{"compound": "SiO2(101) (α-cristobalite, 4.9 single silanols/nm²)", "system": "band of the twist of CH2 bonded to two C (the higher in wavenumber of 2 such; one mode per cell) at the reacting site after the step O-H* + SiMe3(NC4H8) → O-SiMe2(NC4H8)* + CH4, in-plane cell area of 1.6 nm²", "method": "DFT-PBEsol", "remark": "such values missed their lab check in r2SCAN+rVV10; the product may have lower forms", "harmonic wavenumber [cm-1]": 1214}
{"compound": "wurtzite GaN", "space_group": "P63mc", "system": "nearest-neighbor Be_{Ga}–P_{N} pair, charge +1, C1 symmetry, local vibrational mode: the 8th highest of 8, mostly of atoms other than the defect's Be, in a phonon gap", "method": "DFT-r2SCAN", "remark": "its lab check passed, but had no case like this", "harmonic wavenumber [cm-1]": 365}
{"compound": "a-InGaZnO4 (6.9 OH/nm²)", "system": "band of the Ti-Cl stretch of Cl bonded to Ti (mixed with the Ti-Cl stretch of Cl bonded to Ga and Ti; Zn-O stretch of OH bonded to two Zn; the lower in wavenumber of 2 such; one mode per cell) at the reacting site after the step O-H* + TiCl4 → O-TiCl3* + HCl, in-plane cell area of 1.2 nm²", "method": "r2SCAN+rVV10", "remark": "such values missed their lab check in r2SCAN+rVV10; one small patch, and a learned potential made the glass; the product may have lower forms; less sure, as it couples to atoms that were held", "harmonic wavenumber [cm-1]": 381, "harmonic wavenumber with D in place of H [cm-1]": 364}
{"compound": "hydroxylated (001) face of monoclinic-phase HfO2 with bridge-bonded OH at an areal density of 7.6 nm⁻²", "system": "band of the antisymmetric Hf-O stretch of O bonded to three Hf (the 2nd highest in wavenumber of 3 such; one mode per cell) at the reacting site before the step O-H* + (O)2HfCl2* → (O)3HfCl* + HCl (earlier: HfCl4 binds at O-H and loses Cl as HCl, then the grafted group loses Cl as HCl to another O-H; one surface proton had also moved), in-plane cell area of 1.1 nm²", "method": "DFT-PBEsol", "remark": "such values missed their lab check in r2SCAN+rVV10", "harmonic wavenumber [cm-1]": 630}
{"compound": "β-Si3N4(0001) surface terminated with 6.0 NH2 and 6.0 NH per nm²", "system": "band of the Si-N stretch of NH2 bonded to Hf and Si (4 modes per cell) at the reacting site after the step N-H* + Hf(OMe)4 → N-Hf(OMe)3* + MeOH, in-plane cell area of 1.5 nm²", "method": "r2SCAN+rVV10", "remark": "such values missed their lab check in r2SCAN+rVV10; the product may have lower forms", "harmonic wavenumber (intensity-weighted mean) [cm-1]": 822, "harmonic wavenumber with D in place of H [cm-1]": 801}
{"compound": "α-Ge", "system": "nearest-neighbor B_{Ge}–Si_{Ge} pair, at the measured lattice, charge -1, C3v symmetry, local vibrational mode: the 2nd highest of 4, 2-fold degenerate", "method": "DFT-HSE06", "harmonic wavenumber (64-site cell, one k-point) [cm-1]": 553}